Calculated properties

Compound & Space group & Theory & Volume [Å³ per atom] \\
\hline
TiNbP$_2$ & No. 160 & PBEsol & 15.4 \\
NiCu$_2$Pt & No. 123 & EAM (force field) & 11.7 \\